{"compound": "tetragonal strontium titanate", "method": "DFT-LDA", "enthalpy of formation [eV atom⁻¹]": -3.54, "measured": "SrTiO3 (Pm-3m): formation enthalpy = -398.9 kcal/mol"}
{"compound": "trigonal CdZnSSe", "space_group": "P3m1", "system": "V_Cd[0] defect (next to 3 S and 1 Se), 32-atom cell, from the pure elements", "method": "SevenNet-l3i5 (machine-learned potential)", "E_f [eV]": 3.01}
{"compound": "trigonal BaSr2Hg3", "space_group": "P-3m1", "method": "TPSS", "calculated VBM–CBM gap [eV]": 0.00}
{"compound": "orthorhombic GeScSbSe2Te2", "space_group": "F222", "method": "GGA-PBE", "cell volume per atom [Å^3/atom]": 28.5}